Computed values

Ga₂SiTe (P4̄m2) was studied in r2SCAN+rVV10, where its theoretical energy band gap equals 0.46 eV.
the nickel tin chloride NiSnCl₆ (P3̄1c) was studied in hybrid DFT (HSE06), where its theoretical energy band gap equals 4.13 eV.
Ba3Ge2S7 (P21/c) was studied in r2SCAN+rVV10, where its theoretical energy band gap equals 2.83 eV.
the lead cadmium bromide Pb₂CdBr₆ (P3̄1m) was studied in hybrid DFT (HSE06), where its theoretical energy band gap equals 3.65 eV.
Ga₂GeO₅ (Pnnm) was studied in hybrid DFT (HSE06), where its theoretical energy band gap equals 4.48 eV.
KYSiS₄ (P2₁) was studied in G0W0 with spin-orbit coupling, where its theoretical energy band gap equals 4.72 eV.
Ba8HfW16O51(TeO3)7 (Cm) was studied in hybrid DFT (HSE06), where its theoretical energy band gap equals 4.11 eV.
Mo₃S₇Cl₄ (P2₁/c) was studied in DD-r2SCANH with spin-orbit coupling, where its theoretical energy band gap equals 3.28 eV.
Within hybrid DFT (HSE06), Hg₈Cd₇NbTe₈Se₈ (P1) is found to have a theoretical energy band gap of 0.00 eV.
CaTeO3 (P21) was studied in hybrid DFT (HSE06), where its theoretical energy band gap equals 4.42 eV.
Within r2SCAN+U, CsNiAsO₄ (R3̄) is found to have a theoretical energy band gap of 3.74 eV.
Within hybrid DFT (HSE06), the indium tin bromide In₂SnBr₆ (P2₁/c) is found to have a theoretical energy band gap of 2.61 eV.